Task: estimate the r2SCAN+U result for ZnNiF6 (space group R-3).
Answer: total magnetic moment per atom 0.00 Bohr magnetons per atom

Q: What does r2SCAN+rVV10 give for FeHf4I4 (space group #72)?
A: The total magnetic moment per atom is 0.00 Bohr magnetons per atom.

Q: What does optB86b-vdW give for AcHCl2 (space group #194)?
A: The total magnetic moment per atom is 0.00 Bohr magnetons per atom.

Q: What does HSEsol give for KGaI4 (space group #14)?
A: The total magnetic moment per atom is 0.00 Bohr magnetons per atom.

Q: What does DFT (r2SCAN) give for ZnPt2RhO6 (space group #65) (remark: the magnetic order is undecided)?
A: The total magnetic moment per atom is 0.04 Bohr magnetons per atom.

Task: estimate the r2SCAN+rVV10 result for NbAsTe (space group #71).
Answer: total magnetic moment per atom 0.00 Bohr magnetons per atom

Q: What does DFT (PBE) give for tetragonal PbVO3?
A: The total magnetic moment per atom is 0.00 Bohr magnetons per atom.

Q: What does DFT (PBE) give for Na2W2O7 (space group #12)?
A: The total magnetic moment per atom is 0.00 Bohr magnetons per atom.

Q: What does r2SCAN+rVV10 give for Li2CuAs (space group F-43m)?
A: The total magnetic moment per atom is 0.00 Bohr magnetons per atom.

Task: estimate the r2SCAN+rVV10 result for LiOsO4 (space group C2/m).
Answer: total magnetic moment per atom 0.00 Bohr magnetons per atom

Task: estimate the DFT (r2SCAN) result for CuInF6 (space group R-3).
Answer: total magnetic moment per atom 0.00 Bohr magnetons per atom

Q: What does DFT (r2SCAN) give for α-BaHf(PO4)2?
A: The total magnetic moment per atom is 0.00 Bohr magnetons per atom.

Q: What does DFT (PBE) give for K3Cu8Se6 (space group #12)?
A: The total magnetic moment per atom is 0.00 Bohr magnetons per atom.

Task: estimate the DFT (r2SCAN) result for NaZnN (space group Cmme).
Answer: total magnetic moment per atom 0.00 Bohr magnetons per atom

Q: What does r2SCAN+rVV10 give for VNBr2 (space group #44)?
A: The total magnetic moment per atom is 0.00 Bohr magnetons per atom.

Task: estimate the DFT (r2SCAN) result for Lu3SbF12 (space group #146).
Answer: total magnetic moment per atom 0.00 Bohr magnetons per atom

Task: estimate the DFT (PBE) result for LuPd2Ga (space group #225).
Answer: total magnetic moment per atom 0.00 Bohr magnetons per atom

Q: What does DFT (r2SCAN) give for Zr4CdZn2 (space group #65)?
A: The total magnetic moment per atom is 0.00 Bohr magnetons per atom.

Q: What does DFT (r2SCAN) give for SrTaCrB6 (space group #44)?
A: The total magnetic moment per atom is 0.00 Bohr magnetons per atom.

Task: estimate the DFT (r2SCAN) result for K2LiAlH6 (space group #225).
Answer: total magnetic moment per atom 0.00 Bohr magnetons per atom

Task: estimate the DFT (r2SCAN) result for SrPdInF (space group P4/nmm).
Answer: total magnetic moment per atom 0.00 Bohr magnetons per atom

Task: estimate the r2SCAN+U result for GaCrSbO6 (space group P42nm) (remark: the magnetic order is undecided).
Answer: total magnetic moment per atom 0.00 Bohr magnetons per atom

Task: estimate the DFT (r2SCAN) result for CsCuSe4 (space group #19).
Answer: total magnetic moment per atom 0.00 Bohr magnetons per atom

Q: What does r2SCAN+U give for Cs2Co3O6 (space group P1)?
A: The total magnetic moment per atom is 0.00 Bohr magnetons per atom.